Simulation summary

DFT-HSE06 gives P-for-S substitution in a freestanding 2H-phase MoS$_{2}$ monolayer (remark: such sites, shapes and spins missed their lab check) a net spin magnetic moment (q = -1) of 0.0 μ_B, a shortest P–Mo bond length, charge state -1 of 2.43 Å and a Bader net charge on phosphorus in charge state -1 of -0.44 e. DFT-HSE06 predicts that V_N near the Si$_{3}$N$_{4}$/Al$_{0.25}$Ga$_{0.75}$N interface on the polar faces of Al$_{0.25}$Ga$_{0.75}$N (0.8 Å into the Al0.25Ga0.75N from interface 2, the N face, (000-1), of Al0.25Ga0.75N against Si3N4, at a site bonded to 3 Ga + 1 Si) (remark: one site in one model) has a net spin polarization N↑ − N↓ in charge state +3 of 0.00 μ_B and a minimum Si-Ga distance across the vacancy (q = +3) of 3.74 Å. DFT-HSE06 predicts that an O vacancy with added Se near the interface of amorphous SiO2 on amorphous InGaZnO4 (model 2) (0.5 Å into the amorphous InGaZnO4 from interface 1) (remark: one site in one model) has a net spin polarization N↑ − N↓ in charge state +2 of 0.00 μ_B, a nearest-neighbour distance of the Se atom (Se–O), q = +2 of 1.811 Å and an IAO charge of the Se atom, charge state +2 of -0.09 e. DFT-HSE06 gives Se-site C in free-standing GaSe single layer (remark: such sites, shapes and spins missed their lab check) a net spin magnetic moment (q = +2) of 0.0 μ_B, a shortest C–Ga bond length, charge state +2 of 1.95 Å, a Bader net charge on carbon in charge state +2 of -1.49 e, a net spin magnetic moment (q = +1) of 1 μ_B, a shortest C–Ga bond length, charge state +1 of 1.93 Å and a Bader net charge on carbon in charge state +1 of -1.48 e. DFT-HSE06 predicts that Se adatom on freestanding monolayer 1T-SnSe$_{2}$ (remark: such sites, shapes and spins missed their lab check) has a net spin magnetic moment (q = +2) of 0.0 μ_B, a net spin magnetic moment (q = +1) of 1 μ_B and a net spin magnetic moment (q = 0) of 0.0 μ_B. DFT-HSE06 gives H_i near the a-Al$_{2}$O$_{3}$/a-InGaZn$_{4}$O$_{7}$ interface (1.2 Å into the amorphous InGaZn4O7 from interface 1, bonded to 1 O at charge +1, bonded to 1 In at charge -1) (remark: one site in one model) a net spin polarization N↑ − N↓ in charge state -1 of 0.00 μ_B, a nearest-neighbour distance of the H atom (H–In), q = -1 of 1.785 Å and an IAO charge of the H atom, charge state -1 of -0.29 e. DFT-HSE06 gives Si$_{3}$N$_{4}$/Si(001) interface with a nearby nitrogen vacancy (0.2 Å into the amorphous Si3N4 from interface 2, at a site bonded to 3 Si) (remark: one site in one model) a net spin polarization N↑ − N↓ in charge state +2 of 1 μ_B, a minimum Si–Si distance across the vacancy (q = +2) of 3.66 Å and a maximum on-site spin moment from Hirshfeld partitioning, on Si, charge state +2 of 0.52 μ_B. DFT-HSE06 gives SiO$_{2}$/Si(111) interface with a nearby oxygen vacancy (2.5 Å into the amorphous SiO2 from interface 2, at a site bonded to 2 Si) (remark: one site in one model) a net spin polarization N↑ − N↓ in charge state 0 of 0.00 μ_B and a minimum Si–Si distance across the vacancy (q = 0) of 2.34 Å. DFT-HSE06 predicts that a near-interface O vacancy in SiO$_{2}$/4H-SiC(11$\bar{2}$0) (3.9 Å into the amorphous SiO2 from interface 1, at a site bonded to 2 Si) (remark: one site in one model) has a net spin polarization N↑ − N↓ in charge state +2 of 0.00 μ_B and a minimum Si–Si distance across the vacancy (q = +2) of 4.21 Å. DFT-HSE06 gives H_i near the a-HfO$_{2}$/a-In$_{3}$GaZn$_{2}$O$_{8}$ interface (3.6 Å into the amorphous In3GaZn2O8 from interface 2, bonded to 1 O at charge +1, bonded to 1 In at charge -1) (remark: one site in one model) a net spin polarization N↑ − N↓ in charge state -1 of 0.00 μ_B, a nearest-neighbour distance of the H atom (H–In), q = -1 of 1.862 Å and an IAO charge of the H atom, charge state -1 of -0.21 e. RPBE-D3(0) on r²SCAN+rVV10 geometries predicts that a single Cl atom on freestanding pristine hexagonal 2L-SiO$_{2}$ (at its deepest site) has a total m$_{spin}$ of 1 μ_B. DFT-HSE06 predicts that near-interfacial V_In defect containing 3 added H atoms, a-Al$_{2}$O$_{3}$ on a-In$_{3}$GaZn$_{2}$O$_{8}$ (2.3 Å into the amorphous In3GaZn2O8 from interface 1) (remark: one site in one model) has a net spin polarization N↑ − N↓ in charge state 0 of 0.00 μ_B. DFT-HSE06 gives O_i near the a-Al$_{2}$O$_{3}$/a-InGaZnO$_{4}$ interface (5.0 Å into the amorphous Al2O3 from interface 2, bonded to 2 Al + 1 O at charge 0, bonded to 3 Al at charge -2) (remark: one site in one model) a net spin polarization N↑ − N↓ in charge state -1 of 1 μ_B, a nearest-neighbour distance of the O atom (O–Al), q = -1 of 1.751 Å, an IAO charge of the O atom, charge state -1 of -0.92 e and a maximum on-site spin moment from Hirshfeld partitioning, on O, charge state -1 of 0.56 μ_B. DFT-HSE06 gives an N dangling bond (backed by two Si) with added H near the interface of SiO2 on Si3N4 (6.6 Å into the amorphous Si3N4 from interface 2) (remark: one site in one model) a net spin polarization N↑ − N↓ in charge state +2 of 0.00 μ_B. DFT-HSE06 gives Si on an outer site of N in free-standing monolayer MoSi2N4 (remark: a carrier spreads over the cell; such sites, shapes and spins missed their lab check) a net spin magnetic moment (q = 0) of 1 μ_B. DFT-HSE06 gives an adatom of Ti on free-standing monolayer 2H-WS2 (remark: the same atoms are lower as another defect; such sites, shapes and spins missed their lab check) a net spin magnetic moment (q = -1) of 5 μ_B, a shortest Ti–S bond length, charge state -1 of 2.35 Å, a Δz of Ti above the outermost atomic plane (q = -1) of 1.46 Å and a Bader net charge on titanium in charge state -1 of 0.98 e.